Simulation summary

MgZrIn (space group P4/nmm, no. 129) | PET-MAD-S 1.6 (machine-learned potential) | lowest optical phonon at the zone centre (negative if imaginary): 50.71 cm⁻¹
CsSiH (space group P21/m) | GGA-PBEsol | lowest optical phonon at the zone centre (negative if imaginary): 51.57 cm⁻¹
C14H16N2O6 (space group P-1, no. 2), at 2 GPa | rVV10 | lowest optical phonon at the zone centre (negative if imaginary): 67.33 cm⁻¹
InYS2 (space group Cmme, no. 67) | PET-MAD-S 1.6 (machine-learned potential) | lowest optical phonon at the zone centre (negative if imaginary): -44.97 cm⁻¹